First-principles data

| compound | symmetry | system | functional | nearest-neighbor distance of Pt at the dislocation core, charge state 0 [angstrom] | Löwdin Q(Pt), core site, charge state 0 [e] | core-centre distance of the minimum-energy site, charge 0 [angstrom] | excess Voronoi cell volume in the defect-free core at its preferred segregation site (charge state 0) [%] |
|---|---|---|---|---|---|---|---|
| Si (silicon) | Fd-3m, cubic | interstitial Pt in the core of the full 60° dislocation, Burgers vector 1/2⟨110⟩, line along ⟨110⟩, glide plane (111), core structure: glide set, with a 5/7 ring and its core atoms paired along the line, one defect per 15.4 Å of line | DFT (r2SCAN) | 2.33 | 0.28 | 1.7 | 3.6 |